First-principles data

Compound, Space group, System, Theory, Remark, Surface formation energy [J/m^2]
Ge₂MoSi₄W₂ (010) surface, Imm2, 19.6 Å thick, SevenNet-l3i5 (machine-learned potential), -, 2.13
ordered Na₀.₅Li₀.₅S (010) surface, C2/m, 11.4 Å thick, PBE, doubtful: it includes the strain energy of another functional's geometry, 0.38
zinc-blende CdS (110) surface, -, 8.4 Å thick, PET-OMat-S (machine-learned potential), -, 0.35
marcasite-type As₂Ru (100) surface, Pnnm, 11.0 Å thick, PET-OMat-S (machine-learned potential), -, 1.80